* Cd$_{12}$S$_{10}$TeSe (P1): DFT-LDA (remark: doubtful: it includes the strain energy of another functional's geometry) mixing energy relative to Cd$_{6}$S$_{5}$Se and Cd$_{6}$S$_{5}$Te in the Cm structure -0.059 meV atom⁻¹